{"compound": "an isolated pair of neutral Co and Cs atoms", "system": "lowest electronic state found, relative to the separate atoms", "method": "scalar-relativistic PBE0", "remark": "not checked against measurements", "energy relative to the separated atoms at R = 1.3 Å [eV]": 37.57, "energy relative to the separated atoms at R = 1.4 Å [eV]": 23.88, "energy relative to the separated atoms at R = 1.5 Å [eV]": 15.15, "energy relative to the separated atoms at R = 1.6 Å [eV]": 9.613, "energy relative to the separated atoms at R = 1.8 Å [eV]": 3.787, "energy relative to the separated atoms at R = 2 Å [eV]": 1.332}
{"compound": "pair of neutral B and Al atoms in vacuum", "system": "zero of energy at infinitely separated atoms, lowest electronic state obtained", "method": "scalar-relativistic PBE0", "remark": "not checked against measurements", "energy relative to the separated atoms at R = 1.3 Å [eV]": 6.943, "energy relative to the separated atoms at R = 1.4 Å [eV]": 3.611, "energy relative to the separated atoms at R = 1.5 Å [eV]": 1.305, "energy relative to the separated atoms at R = 1.6 Å [eV]": -0.224, "energy relative to the separated atoms at R = 1.8 Å [eV]": -1.748}
{"compound": "pair of neutral Cu and Cs atoms in vacuum", "system": "zero of energy at infinitely separated atoms, lowest electronic state obtained", "method": "scalar-relativistic PBE0", "remark": "not checked against measurements", "energy relative to the separated atoms at R = 1.4 Å [eV]": 27.72, "energy relative to the separated atoms at R = 1.5 Å [eV]": 18.05, "energy relative to the separated atoms at R = 1.6 Å [eV]": 11.66, "energy relative to the separated atoms at R = 1.8 Å [eV]": 4.627, "energy relative to the separated atoms at R = 2 Å [eV]": 1.486, "energy relative to the separated atoms at R = 2.2 Å [eV]": -0.006}
{"compound": "an isolated pair of neutral Te and Ir atoms", "system": "lowest electronic state found, relative to the separate atoms", "method": "scalar-relativistic ωB97M-V", "remark": "not checked against measurements; lacks spin-orbit coupling, which matters here", "energy relative to the separated atoms at R = 2 Å [eV]": -0.636, "energy relative to the separated atoms at R = 2.2 Å [eV]": -2.780}